Formula  Symmetry  Case  Method  Remark  Result
reaction H2* + Br* → HBr* + H* on Si-terminated ZrSi2(021) (axes c < a < b)  -  -  RPBE//rev-vdW-DF2  -  activation barrier from the separately adsorbed reactants 1.29 eV
a-HfO₂ terminated by OH at an areal density of 6.7 nm⁻²  -  band of the bend of OH bonded to two Hf (the 4th highest in wavenumber of 5 such; one mode per cell) at the reacting site before the step O-H* + MoO2Cl2 → O-MoO2Cl* + HCl, slab model with a cell area of 1.2 nm²  r²SCAN+rVV10  such values missed their lab check in r2SCAN+rVV10; one small patch, and a learned potential made the glass  harmonic wavenumber 722 cm-1; harmonic wavenumber with D in place of H 527 cm-1
orthorhombic GeSe  -  manganese interstitial  HSE06  this charge state isn't settled  distance from the Mn atom to its nearest neighbour, Se (charge +2) 2.50 Å; distance from the Mn atom to its nearest neighbour, Se (charge 0) 2.47 Å; distance from the Mn atom to its nearest neighbour, Se (charge -1) 2.47 Å
clean β-Si₃N₄(0001) surface  -  C atom (in C8H12Pt; bonded to H and 2 C, and to N of the surface) of reacted Pt(MeCp)Me3 (split into C9H15Pt (on N and Si) and H (on N)), at a coverage of 0.67/nm²  PBEsol ΔSCF on r²SCAN+rVV10 geometries  not checked against measurements; the surface is metastable, as it has a lower form; other products may be lower  core-level C 1s binding-energy shift (relative to C bonded to H, 2 C and Pt in gaseous Pt(MeCp)Me3, C-C 1.43 Å, C-Pt 2.33 Å) 1.54 eV
AlHI₂* → AlI₂* + H* on η2-CuAl(001) (Al/Cu-terminated, axis convention b < c < a)  -  -  RPBE//rev-vdW-DF2  -  activation barrier from the adsorbed reactant 0.75 eV; energy of the transition state relative to the gas-phase reactant -0.75 eV
dissociation of adsorbed N₂O to adsorbed N₂ and O on Ir(111) with 3.1 preadsorbed acetylacetonate ligands per nm²  -  1.61 nm² cell, acac: acetylacetonate  RPBE//rev-vdW-DF2  an adsorbed state may be short-lived; the layer has a lower arrangement that the search missed; the search may have missed a lower arrangement of the layer; the reactant is unbound in this method, so this means little  activation barrier from the adsorbed reactant 0.05 eV
wurtzite BeO  -  beryllium-site vacancy, N↑ − N↓ equivalent to 3 μB at q = +1 and 2 μB at q = 0  HSE06  the carrier changes its orbital on the way; from an extrapolated curve; such barriers missed their lab check, and real ones can be far lower  classical capture barrier from the configuration-coordinate curves (hole capture at charge 0) 0.02 eV
TaP  I41md  free-standing 0.57 nm thick (001) film, 4 atomic layers, unlike faces with the top one Ta-terminated, with 9 H atoms/nm² adsorbed in an ordered layer on the top face  PBEsol on rescaled r²SCAN geometries  the relaxation wasn't fully converged; functionals differ widely on its moments  largest atomic magnetic moment 0.00 μB
(001)-oriented polar orthorhombic Hf₀.₅Zr₀.₅O₂ (space group Pca2_1) between short-circuited (110)-oriented molybdenum electrodes  -  8 cation planes thick, ordered alloy, bcc Mo strained to the oxide's in-plane lattice, abrupt single-domain model, P relative to fluorite (cubic), top Mo electrode with its interface plane replaced by Ru, P toward the top interface  r²SCAN+rVV10  not checked against measurements; an electrode reconstructed  out-of-plane electric field in the film (negative if it opposes the polarization) 4.9 MV/cm
Cl segregated to the coincidence interface between Ru(0001) and Ta-terminated TaN(0001) in the WC structure  -  solute coverage 1 atom per 1.01 nm², 16:13 coincidence cell, 13.9° rotation, TaN strained 2.2% and 2.2%  RPBE  the same calculation in r2SCAN missed its lab check; an idealized interface, with no sites tried inside the TaN; the conductor would break within itself first  Rice-Wang change in the work of separation per solute atom (negative if embrittling) (solute on the TaN fracture surface) -6.12 eV
Ce-doped InGaZnO₄ (R3m, 11.1% of In sites substituted, 1.4×10²¹ cm⁻³)  -  crystalline, Ga and Zn in distinct layers, ordered neutral dopants, lattice constants fixed at pristine r2SCAN values, SOC neglected  HSE06 on r²SCAN geometries  not checked against measurements  share of the conduction band edge on Ce 1.4 %; spin splitting of the conduction band edge (minority minus majority) 0.001 eV
wet-etch step in which aqueous H₂O₂ breaks the Ge-O bond of the GeO₂ cluster model GeF₃-OGe(OH)₃ while keeping its own O-O bond  -  3 additional explicit water molecules, 1 M etchant, associative mechanism  LC-ωPBE-D3(BJ)/SMD//B3LYP-D4  this method missed its lab check; the change with temperature is unreliable  log10 of the Eyring rate per bond in s⁻¹ (80 °C, 1 mol/L of etchant) 6.1
Si dangling bond (three O back bonds) near the SiO₂/Si(001) interface (model 3)  -  3.6 Å into the amorphous SiO2 from interface 2, total charge 0, reaction: Si• + HCl → Si-Cl + H  r2SCAN  one path at one site in one model; not checked against measurements  reaction energy from separated reactants to separated products -0.43 eV
hydrogen substituted for one silicon atom 2.6 Å beneath the silicon-terminated (011) surface of RhSi with the MnP-type structure  -  axis convention b < a < c  BEEF-vdW on rescaled rev-vdW-DF2 geometries  the same calculation in rev-vdW-DF2 missed its lab check on pure metals  substitution energy (H taken from gaseous ½ H2, Si returned to solid Si) 2.57 eV; segregation energy (from the like site 4.2 Å deep, negative if this site is favored) 0.00 eV
amorphous SiO2 with 4.1 OH per nm²  -  band of the O-C stretch of CH3 bonded to O (mixed with the Si-O stretch of O bonded to Hf and Si; 2 modes per cell) at the reacting site after the step O-H* + O-Hf(OMe)3* → (O)2Hf(OMe)2* + MeOH (earlier: Hf(OMe)4 monomer binds at O-H and loses OMe as MeOH), 1.5 nm² cell  PBEsol  such values missed their lab check in r2SCAN+rVV10; one small patch, and a learned potential made the glass; the product may have lower forms  harmonic wavenumber (intensity-weighted mean) 1088 cm-1
cubic AlSb (aluminum antimonide)  F-43m  aluminum-site rhodium  HSE06  spin-orbit coupling matters here, and is left out; less sure for a partly filled d or f shell  transition level above valence band (+1/0) 0.36 eV; transition level below conduction band (+1/0) 1.39 eV; transition level above valence band (0/-1) 0.80 eV; transition level below conduction band (0/-1) 0.96 eV; transition level above valence band (-1/-2) 1.24 eV; transition level below conduction band (-1/-2) 0.52 eV
bare Co(0001) slab  -  C atom (bonded to 2 H, N and C; one of 3 alike) of intact adsorbed NEt3, at a coverage of 1.19/nm²  RPBE ΔSCF on r²SCAN+rVV10 geometries  not checked against measurements; the hole is probably overscreened in this small cell  core-level C 1s binding-energy shift (relative to C bonded to 2 H, N and C in gaseous NEt3, after adding the adsorbate-free surface's work function) -0.30 eV
tetragonal Ti-Al compound TiAl₃  I4/mmm  titanium-site antimony, chemical potentials bounded by the elemental phases or spontaneous vacancy formation, competing compounds not considered  r2SCAN  not checked against measurements  solution energy (Ti-rich, Sb from bulk Sb) 3.86 eV; solution energy (Al-rich, Sb from bulk Sb) 2.12 eV
gaseous CH2ClI  -  name: chloroiodomethane  G0W0@ωB97X-D3(BJ)//ωB97X-D3(BJ)  not checked against measurements  binding energy of occupied level 7 (counted from the highest, with levels of like energy grouped) 20.6 eV; binding energy of occupied level 8 (counted from the highest, with levels of like energy grouped) 23.1 eV; binding energy of occupied level 9 (counted from the highest, with levels of like energy grouped) 27.0 eV
hexagonal VSi₂ (vanadium silicide)  P6₂22  sulfur trapped by the silicon vacancy, S coordination: 5 V + 7 Si  r2SCAN  rough, from a coarse k-mesh  relaxation volume -0.1 Å³
entrance-channel complex of the gas-phase Ti(CH₃)Cl₃ + H → Ti(CH₂)Cl₃ + H₂ abstraction  -  S = 1/2  r²SCAN-D4//ωB97X-D3(BJ)  not checked against measurements  enthalpy at 298 K relative to the separated reactants -1.5 kJ/mol
adsorbate-free amorphous Al₂O₃  -  etch step *AlCl2 + HCl(g) → *AlCl2-Cl + H (on 1 O) (HCl splitting its H-Cl bond; once the site has reacted with 2 HCl), at a site with one Al that starts bonded to O at 1.84, O at 1.87, O at 1.90, Cl at 2.12 and Cl at 2.39 Å, 1.11 nm² cell  RPBE//r²SCAN+rVV10  not checked against measurements; one patch of a glass that a learned potential made  adsorption energy before reaction (negative if bound) -0.38 eV; reaction energy (from the separated reactants to the product) -0.75 eV
diamond-cubic Ge  Fd-3m  Co on Ge's site, at the measured lattice, charge -1, spin 1, about C3v symmetry, nucleus: Co with 4 Ge at 2.36 to 2.39 Å, part of the defect and with the most spin  HSE06  not checked against measurements; sensitive to the k-mesh; rough, as it's sensitive to the k-mesh  quadrupole coupling eQVzz/h of ⁵⁹Co 31.0 MHz; field-gradient asymmetry η 0.00
amorphous In-Ga oxide (In:Ga = 3:1)  -  O atom (bonded to 3 In and 1 Ga at 1.99 to 2.20 Å), defect-free, quenched sample 8  LAK on r²SCAN geometries  such values missed their lab check; a learned potential made the glass  quadrupole coupling C_Q of ¹⁷O 2.70 MHz